Simulation summary

rev-vdW-DF2 predicts that RhH(PF$_{3}$)$_{4}$(g) + 1/4 O$_{2}$(g) -> Rh(s) + 4 PF$_{3}$(g) + 1/2 H$_{2}$O(g) (remark: this method missed its lab check, putting depositions too far uphill) has a ΔE$_{el}$ for the reaction of 0.68 eV, a ΔG at 200 °C with each gas at 1 bar of -1.92 eV, a ΔG at 300 °C with each gas at 1 bar of -2.43 eV and a ΔG at 400 °C with each gas at 1 bar of -2.92 eV.

RPBE//rev-vdW-DF2 gives the reaction Ni(CH2CHCH2)2(g) + 17/2 O2(g) → Ni(s) + 6 CO2(g) + 5 H2O(g) (remark: this method missed its lab check, putting depositions too far uphill) a ΔE$_{el}$ for the reaction of -35.78 eV, a ΔG at 200 °C with each gas at 1 bar of -36.22 eV, a ΔG at 300 °C with each gas at 1 bar of -36.37 eV and a ΔG at 400 °C with each gas at 1 bar of -36.53 eV.

RPBE//rev-vdW-DF2 gives Mo(PF$_{3}$)$_{6}$ (g) + 2 N$_{2}$O (g) = Mo (s) + 2 POF$_{3}$ (g) + 4 PF$_{3}$ (g) + 2 N$_{2}$ (g) (remark: this method missed its lab check, putting depositions too far uphill) a ΔE$_{el}$ for the reaction of -4.09 eV, a ΔG at 200 °C with each gas at 1 bar of -8.37 eV, a ΔG at 300 °C with each gas at 1 bar of -9.17 eV and a ΔG at 400 °C with each gas at 1 bar of -9.97 eV.

RPBE//rev-vdW-DF2 predicts that the reaction CoCp2(g) + CH3CH(CH3)OH(g) → Co(s) + 2 CpH(g) + CH3C(CH3)O(g) (remark: this method missed its lab check, putting depositions too far uphill) has a ΔE$_{el}$ for the reaction of 0.03 eV, a ΔG at 200 °C with each gas at 1 bar of -0.90 eV, a ΔG at 300 °C with each gas at 1 bar of -1.07 eV and a ΔG at 400 °C with each gas at 1 bar of -1.24 eV.

optB88-vdW//rev-vdW-DF2 gives the reaction RuF5(g) + 4 AlH(CH3)2(g) → RuAl(s) + 2 Al(CH3)2F(g) + AlF3(g) + 4 CH4(g) (remark: this method missed its lab check, putting depositions too far uphill) a ΔE$_{el}$ for the reaction of -16.49 eV, a ΔG at 200 °C with each gas at 1 bar of -16.51 eV, a ΔG at 300 °C with each gas at 1 bar of -16.60 eV and a ΔG at 400 °C with each gas at 1 bar of -16.68 eV.

optB88-vdW//rev-vdW-DF2 gives the reaction MoF5(g) + 13/2 Si2Cl6(g) → MoSi2(s) + 39/4 SiCl4(g) + 5/4 SiF4(g) (remark: this method missed its lab check, putting depositions too far uphill) a ΔE$_{el}$ for the reaction of -6.87 eV, a ΔG at 200 °C with each gas at 1 bar of -8.43 eV, a ΔG at 300 °C with each gas at 1 bar of -8.71 eV and a ΔG at 400 °C with each gas at 1 bar of -8.97 eV.

r2SCAN+rVV10//rev-vdW-DF2 predicts that the reaction Cu(hfac)(cod)(g) + SiH4(g) → Cu(s) + SiH3OC(CF3)(CHC(CF3)(O))(g) + cod(g) + 1/2 H2(g) (cod: 1,5-cyclooctadiene, hfac: hexafluoroacetylacetonate) (remark: this method missed its lab check, putting depositions too far uphill) has a ΔE$_{el}$ for the reaction of -0.21 eV, a ΔG at 200 °C with each gas at 1 bar of -0.70 eV, a ΔG at 300 °C with each gas at 1 bar of -0.81 eV and a ΔG at 400 °C with each gas at 1 bar of -0.91 eV.

rev-vdW-DF2 gives the reaction Sc(Me-amd)Cp2(g) + SiH3CH3(g) → ScSi(s) + 5/2 CpH(g) + 3/2 HCN(g) + 9/4 H2(g) + 1/4 N2(g) + CH4(g) (Me-amd: N,N'-dimethylacetamidinate) (remark: this method missed its lab check, putting depositions too far uphill) a ΔE$_{el}$ for the reaction of 5.61 eV, a ΔG at 200 °C with each gas at 1 bar of 1.55 eV, a ΔG at 300 °C with each gas at 1 bar of 0.81 eV and a ΔG at 400 °C with each gas at 1 bar of 0.08 eV.